Simulation summary

WC gives a trigonal As2Bi2Hf3Zr(11-20) slab (space group P3m1) (9.8-Å-thick slab) a calculated VBM–CBM gap of 0.0 eV.
HSEsol predicts that the (10-10) surface of Au5Cu (space group P-62m) (4.2 Å film) has a calculated VBM–CBM gap of 0.0 eV.
GW (G0W0@r²SCAN) gives a (010) slab of Cl3Li2Tl (slab thickness of about 8 Å, indexed in the ordered cell, Tl atoms nearest the surface replaced with Rb) (remark: doubtful) a calculated VBM–CBM gap of 7.3 eV.
HSE predicts that a monoclinic CGe11(100) slab (space group C2) (4.1-Å-thick slab) has a calculated VBM–CBM gap of 0.0 eV.
TPSSh predicts that rhombohedral BiCs2K2SbZn (space group R3m) has a calculated VBM–CBM gap of 1.4 eV.
HSE gives L10 IrTa a calculated VBM–CBM gap of 0.0 eV.
HSE predicts that a tetragonal Hf2Ir2La(100) slab (space group I4/mmm) (8.9-Å-thick slab) has a calculated VBM–CBM gap of 0.0 eV.
GGA-PBEsol predicts that a tetragonal AlPd2(110) slab (space group I4/mmm) (14.5-Å-thick slab) has a calculated VBM–CBM gap of 0.0 eV.
r²SCAN predicts that tetragonal Ir4Nb3Zn (space group P4/mmm) has a calculated VBM–CBM gap of 0.0 eV.
r²SCAN predicts that monoclinic I5La2 (space group P21/m) has a calculated VBM–CBM gap of 0.0 eV.
HSEsol gives a tetragonal AuBaMg(101) slab (space group P4/nmm) (11.9-Å-thick slab) a calculated VBM–CBM gap of 0.0 eV.
HSE gives trigonal Cd5HgTe6 (space group P31m) a calculated VBM–CBM gap of 1.3 eV.